DFT results

formula & system & theory & remark & EFS relative to neutral site + HF(g) [eV] \\
\hline
regular Al–O bond near the Al2O3/Ge(001) interface & 0.9 Å into the amorphous Al2O3 from interface 1, the upper (001) face of Ge against Al2O3, total charge 0, reaction: Al-O + HF → Al-F + H-O & r2SCAN & one path at one site in one model; the end is hardly a minimum; not checked against measurements & 0.52 \\